DFT results

1. ScTiB4 [P6/mmm]: DFT (PBEsol) V/N 9.1 Å^3/atom
2. ordered Mg0.5Zn0.5BeS2 [P-42m], +2% (001) biaxial strain: DFT (r2SCAN) V/N 17.9 Å^3/atom